{"compound": "the reaction Ru(EtCp)(dmpd)* → Ru(EtCp)* + dmpd* on Ru(0001) precovered with 0.6 (EtCp) per nm²", "system": "1.59 nm² cell, dmpd: 2,4-dimethylpentadienyl", "method": "RPBE//rev-vdW-DF2", "remark": "only an estimate, as no saddle converged; the clean surface's value is doubtful", "transition-state energy relative to that on the clean surface, both referenced to the gas phase [eV]": 0.39}
{"compound": "amorphous Si3N4 with surface densities of 4.3 NH2 and 4.3 NH per nm²", "system": "reaction N-H* + RuCp2 → N-Ru(C5H5)* + CpH (RuCp2 = bis(cyclopentadienyl)ruthenium) at a full inhibitor layer of acetic acid (bound by AcOH + NH2* → C2H3O2* + NH3; 4.3 per nm²), less one molecule per cell,, cell footprint 1.16 nm²", "method": "r2SCAN+rVV10", "remark": "not checked against measurements; its edge-sharing tetrahedra may be unusually reactive; one patch of a glass that a learned potential made; the slab has a lower form", "ETS − E(separated reactants) [eV]": 2.55, "activation barrier from the adsorbed state [eV]": 3.40, "change in transition-state energy due to the inhibitor (inhibited − uninhibited, most favorable site on each) [eV]": 0.79, "reaction energy from the separated reactants to the adsorbed products [eV]": 1.82, "energy of the separated products relative to the separated reactants [eV]": 2.37}
{"compound": "indium gallium zinc oxide", "space_group": "#10", "system": "Sn–vacancy defect pair (SnIn–VIn), Ga and Zn ordered in rows, charge -2, on the In site with 6 O at 2.15 to 2.21 Å and the In site with 6 O at 2.17 to 2.23 Å, atom: O with 1 Zn at 1.92 Å, 1 Sn at 1.99 Å and 1 In at 2.11 Å, 2.0 Å from the defect", "method": "DFT-r2SCAN", "net Bader charge on O in the ground state [e]": -1.26, "change in O Bader charge relative to the perfect crystal [e]": 0.02}
{"compound": "NiAl", "space_group": "Pm-3m", "system": "Mg migration by the vacancy mechanism, on Al's site, paired with a vacancy of Al", "method": "PBEsol on r2SCAN geometries", "remark": "not checked against measurements", "solute–vacancy binding energy (positive = attractive) [eV]": 0.11}
{"compound": "α-cristobalite SiO2(101) with 4.9 single silanols per nm²", "system": "reaction La-O-H* + HfCl4 → La-O-HfCl3* + HCl (next cycle's ligand exchange; following O-H* + LaCp3 → O-La(C5H5)2* + CpH and then O-La(C5H5)2* + H2O → O-La(C5H5)(OH)* + CpH and then O-La(C5H5)(OH)* + H2O → O-La(OH)2* + CpH; the grafted La is bonded to two O and two OH of the surface), 1.63 nm² cell", "method": "ωB97M-V//r2SCAN+rVV10", "remark": "not checked against measurements; the reference surface relaxed to a lower form", "ΔE_ads before reaction (negative if bound) [eV]": -2.76, "reaction energy from separated reactants to separated products, best site found [eV]": -0.77}
{"compound": "gaseous BaI", "system": "name: barium monoiodide", "method": "B2GP-PLYP-D3(BJ)//ωB97X-D3(BJ)", "remark": "not checked against measurements; the neutral has a lower form", "vertical ionization potential [eV]": 4.96, "adiabatic electron affinity [eV]": 1.05}
{"compound": "BH3* + Br* → BH2* + HBr* step on the (321) surface of Mo", "method": "rev-vdW-DF2", "remark": "not checked against measurements", "reaction energy for separately adsorbed reactants and products [eV]": 2.09}
{"compound": "otherwise H-passivated (110) surface of Si", "system": "band of the Si-H stretch of SiH bonded to three Si (one mode per cell) at the reacting site after the step SiH2CH3* → SiH* + CH4(g) (at two bonded surface atoms (Si-SiH2CH3 and Si-H)), cell covering 1.3 square nanometres", "method": "DFT-PBEsol", "remark": "the product may have lower forms", "mean internuclear distance r of the bonds taking part in the stretch [Å]": 1.507}